[G0W0@ωB97X-D3(BJ)//ωB97X-D3(BJ)] gaseous HfMeF, name: fluoro(methyl)hafnium (remark: not checked against measurements; the spin-orbit correction may lower a closed shell slightly too much): vertical ionization energy from occupied level 7 (counted from the HOMO, degenerate levels as one) = 22.0 eV, vertical ionization energy from occupied level 8 (counted from the HOMO, degenerate levels as one) = 35.1 eV